According to DFT-PBEsol, the step (edge ∥ [011]) on the (100) surface (Al termination) of AlRu (space group No. 221) (most stable PBEsol step-edge termination at mid-range chemical potentials (least coordinated atom: Al, CN 6), stoichiometric, without reconstruction, 1 layer high, derived from the (2 -1 1) vicinal face with 4.2 Å terraces) (remark: the same calculation in r2SCAN+rVV10 missed its lab check) has a step formation energy E_step per unit cell along the step of 1354 meV and a step formation energy β per unit length of 321.7 meV/Å.
At the r2SCAN+rVV10 on rescaled PBEsol geometries level, the ledge along [0001] on the (10-10)-oriented surface of Ru (space group No. 194) (one-layer step derived from non-reconstructed vicinal (3-1-20), 6.7 Å terraces capped by a narrowly spaced plane pair, second most energetically favorable edge termination at the PBEsol level, its lowest-coordination site being Ru with 5 nearest neighbors) (remark: this method missed its lab check; run without spin, though a magnetic state lies lower) shows a step formation energy E_step per unit cell along the step of 1151 meV and a step formation energy β per unit length of 270.6 meV/Å.
At the DFT-PBEsol level, the ledge along [011] on the (100)-oriented surface of Cu (space group No. 225) (unreconstructed, monatomic step, from vicinal (3 -1 1), terrace width 3.8 Å) (remark: the same calculation in r2SCAN+rVV10 missed its lab check) shows a step formation energy E_step per unit cell along the step of 186 meV and a step formation energy β per unit length of 73.8 meV/Å.
According to r2SCAN+rVV10 on rescaled PBEsol geometries, the B step (close-packed, with a triangular microfacet) on the (111) surface of Ir (space group Fm-3m) (unreconstructed, one layer high, from the vicinal (775) surface with terraces 14.9 Å wide) (remark: this method missed its lab check) has a step formation energy E_step per unit cell along the step of 644 meV and a step formation energy β per unit length of 236.9 meV/Å.